* diffusion of the pair of substitutional S and a vacancy on Al sites along the Σ5 (310)[001] symmetric tilt grain boundary in θ-CuAl2: PBEsol (remark: not checked against measurements) migration barrier E_m, [001] direction 1.53 eV
* diffusion of the N self-interstitial along the Σ5 (210)[001] symmetric tilt grain boundary in rock-salt TiN: RPBE (remark: not checked against measurements) migration barrier E_m, [001] direction 0.34 eV, migration barrier E_m, [1-20] direction 1.46 eV, lowest-direction migration energy relative to bulk -0.33 eV, migration barrier in the easiest direction minus the bulk's, plus the segregation energy -3.95 eV
* diffusion of the pair of substitutional S and a vacancy on Al sites along the Σ5 (310)[001] symmetric tilt grain boundary in CsCl-type RuAl: RPBE (remark: not checked against measurements; a lower path may exist) migration barrier E_m, [001] direction 1.71 eV
* TiB2 (space group P6/mmm), Mn migration by the vacancy mechanism, on Ti's site, paired with a vacancy of Ti: PBEsol on r²SCAN geometries (remark: not checked against measurements; activation energies built on it missed their lab check) migration energy in the (001) plane 5.70 eV, upper bound on the 3D migration barrier 8.87 eV, highest saddle-point energy for solute jumps, relative to the most stable solute–vacancy pair 3.95 eV
* V_Si on Si-terminated C11b MoSi2(001), lowest-energy termination, no surface reconstruction: PBEsol (remark: the same calculation in r2SCAN missed its lab check on pure metals' adatoms; this ideal face wouldn't be stable in equilibrium) migration activation energy 1.21 eV
* hexagonal niobium nitride NbN (space group No. 187), Pd diffusing by the vacancy mechanism, replacing nitrogen, with a nitrogen-site vacancy as its partner: RPBE on r²SCAN geometries (remark: not checked against measurements; an upper bound; activation energies built on it missed their lab check) migration energy in the (001) plane 2.91 eV, upper bound on the 3D migration barrier 3.90 eV, highest saddle-point energy for solute jumps, relative to the most stable solute–vacancy pair 0.92 eV
* diffusion of the interstitial O along the Σ5 (210)[001] symmetric tilt grain boundary in fluorite NiSi2: RPBE (remark: not checked against measurements; some host atoms leave their sites in the lowest form) migration barrier E_m, [001] direction 1.55 eV, migration barrier E_m, [1-20] direction 1.55 eV, lowest-direction migration energy relative to bulk 0.71 eV, migration barrier in the easiest direction minus the bulk's, plus the segregation energy -1.07 eV
* CoSi2 (space group Fm-3m), Pd migration by the vacancy mechanism, starting from Pd on Si's site and a vacancy of Si, whose lowest pair has Pd moved to Co's site: r2SCAN (remark: not checked against measurements; a structure wasn't relaxed in its final electronic state; an upper bound; activation energies built on it missed their lab check) migration energy in the (010) plane 1.81 eV, upper bound on the 3D migration barrier 1.87 eV, highest saddle-point energy for solute jumps, relative to the most stable solute–vacancy pair 1.77 eV
* cubic RuTi intermetallic (space group No. 221), Li diffusing by the vacancy mechanism, replacing ruthenium, with a ruthenium-site vacancy as its partner: PBEsol on r²SCAN geometries (remark: not checked against measurements; an upper bound; activation energies built on it missed their lab check) migration barrier in all three dimensions 4.11 eV, highest saddle-point energy for solute jumps, relative to the most stable solute–vacancy pair 2.52 eV
* TiC (space group Fm-3m), Fe migration by the interstitial mechanism: optB86b-vdW on r²SCAN geometries (remark: not checked against measurements) migration barrier in all three dimensions 0.66 eV, formation energy of the highest transition state for Fe migration, referenced to bulk Fe 6.48 eV
* zinc-blende AlAs (space group F-43m), In migration by the interstitial mechanism, path: the lowest for long-range travel, charge +3: PBEsol (remark: not checked against measurements) migration energy ΔE_m 1.29 eV
* orthorhombic titanium silicide TiSi2 (space group No. 63), interstitial Pt diffusion, a < c < b: RPBE on r²SCAN geometries (remark: not checked against measurements) activation energy for migration in the [100] direction 2.48 eV, migration energy in the (010) plane 2.56 eV, upper bound on the 3D migration barrier 3.50 eV, formation energy of the highest transition state for Pt migration, referenced to bulk Pt 3.59 eV